Simulation summary

β-quartz germanium(IV) oxide in P6222, no. 180 by GGA-PBE => electron effective mass m* 0.38 mₑ
Al2PAs in P3m1 by LDA (remark: doubtful) => electron effective mass m* 0.31 mₑ
tetragonal barium indium tantalate (Ba2InTaO6) in P4/mmm, no. 123 by GGA-PBE (remark: doubtful) => electron effective mass m* 0.47 mₑ
monoclinic Lu4AlNbO10 in Cc, no. 9 by GGA-PBE (remark: doubtful) => electron effective mass m* 0.71 mₑ
rhombohedral PbBi2SnO6 in R3, no. 146, -1% biaxial strain in the (10-10) plane by RPBE (remark: doubtful: the k-points may have missed a band edge, or a crossing of bands) => electron effective mass m* 0.96 mₑ
orthorhombic Ba3HfTi2O9 in Amm2, no. 38, -1.2% uniaxial strain along [001] by GGA-PBEsol => electron effective mass m* 0.83 mₑ
monoclinic In2GaAl3N6 in Cm, no. 8, +1.5% biaxial strain in the (001) plane by PBE+D3 => electron effective mass m* 0.18 mₑ
rhombohedral BaTiO3 in R3m, +0.8% biaxial strain in the (10-10) plane by GGA-PBE => electron effective mass m* 1.25 mₑ [expt.: BaTiO3 (P4mm): electron mass 6.5 m_e (n-type)]
tetragonal Rb2CsScF6 in I4/m, no. 87, +2.4% biaxial strain in the (110) plane, other dimensions held by r²SCAN => electron effective mass m* 0.53 mₑ
trigonal GeSi2 in P-3m1, no. 164 by GGA-PBEsol => electron effective mass m* 0.27 mₑ
tetragonal Hf2SnSiO8 in I-4m2, no. 119 by r²SCAN => electron effective mass m* 0.57 mₑ
GeBiSbTe4, atomically thin sheet, +1% biaxial strain in its plane by GGA-PBEsol => electron effective mass m* 0.09 mₑ
Sr2BiNbO6 in Amm2 by r²SCAN => electron effective mass m* 0.84 mₑ
trigonal Ca2PF in P-3m1, no. 164 by PBE+D3(BJ) => electron effective mass m* 0.22 mₑ
Sc2O2Se in I4/mmm, at 5 GPa by GGA-PBEsol => electron effective mass m* 3.07 mₑ
orthorhombic Ge3Si3N8 in Imm2, no. 44, +2% biaxial strain in the (001) plane by GLLB-SC => electron effective mass m* 0.39 mₑ